Simulation summary

amorphous SiO$_{2}$ with 4.1 OH groups/nm², Si atom (in C6H16NSi; bonded to N and 2 C, and to O of the surface) of the adsorbed product of the step O-H* + SiMe3(NEt2) → O-SiMe2(NEt2)* + CH4, surface concentration Γ = 0.69 nm⁻² / HSE06 ΔSCF on r2SCAN+rVV10 geometries (remark: not checked against measurements; one small patch, and a learned potential made the glass; the surface is metastable, as it has a lower form; the product may have lower forms) / core-level Si 2p3/2 binding-energy shift (relative to Si bonded to N and 3 C in gaseous SiMe3(NEt2)): 1.21 eV
H-terminated Si(100)-(2×1) (one H per dimer atom), Si atom (in H2ISi; bonded to 2 H and I, and to Si of the surface) of the adsorbed product of the step Si-H* + SiH2I2 → Si-SiH2I* + HI, surface concentration Γ = 0.85 nm⁻² / HSE06 ΔSCF on r2SCAN+rVV10 geometries (remark: not checked against measurements; the product may have lower forms) / Si 2p3/2 core-level shift relative to Si bonded to 2 H and 2 I in gas-phase SiH$_{2}$I$_{2}$: -2.65 eV
($\bar{1}$11)-oriented monoclinic HfO$_{2}$ after surface hydroxylation (2.3 × 10¹⁴ terminal and 2.3 × 10¹⁴ bridging OH groups/cm²), Si atom (in C8H11O2Si; bonded to 2 O and C, and to 2 O of the surface) of the adsorbed product of the step O-H* + SiPh(OMe)3 → O-SiPh(OMe)2* + MeOH, surface concentration Γ = 0.76 nm⁻² / PBEsol ΔSCF on r2SCAN+rVV10 geometries (remark: not checked against measurements; the product may have lower forms) / core-level Si 2p3/2 binding-energy shift (relative to Si bonded to 3 O and C in gaseous SiPh(OMe)3): -0.46 eV
clean (111) surface of iridium, Si atom (in Cl3Si; bonded to 3 Cl, and to Ir of the surface) of reacted SiCl4 (split into Cl3Si (on Ir) and Cl (on Ir)), surface concentration Γ = 0.98 nm⁻² / r2SCAN ΔSCF on r2SCAN+rVV10 geometries (remark: not checked against measurements; other products may be lower) / work-function-corrected Si 2p3/2 binding energy shift vs. Si with 4 bonded Cl neighbours in SiCl$_{4}$ vapour (Φ of the adsorbate-free surface added): -3.27 eV / Si 2p3/2 BE shift due to initial-state effects, relative to Si with bonds to 4 Cl in SiCl$_{4}$ vapor, with the adsorbate-free surface's WF added: -0.62 eV / screening contribution ΔE$_{scr}$ to the Si 2p3/2 XPS shift from Si with 4 Cl nearest neighbours in SiCl$_{4}$ vapour, after adding the surface's pre-adsorption work function: -2.65 eV
amorphous Al$_{2}$O$_{3}$ with 7.2 OH groups/nm², Si atom (bonded to H and 3 Cl, and to O of the surface) of intact adsorbed SiHCl3, surface concentration Γ = 0.90 nm⁻² / r2SCAN ΔSCF on r2SCAN+rVV10 geometries (remark: not checked against measurements; one small patch, and a learned potential made the glass; the surface is metastable, as it has a lower form; at best metastable, as a reacted form is lower; a bond of the surface opens) / ΔBE(Si 2p3/2) vs. Si bonded to H and 3 Cl in SiHCl$_{3}$(g): -1.46 eV / initial-state part of the Si 2p3/2 shift (relative to Si bonded to H and 3 Cl in gaseous SiHCl3): -0.40 eV / final-state (screening) part of the Si 2p3/2 shift (relative to Si bonded to H and 3 Cl in gaseous SiHCl3): -1.06 eV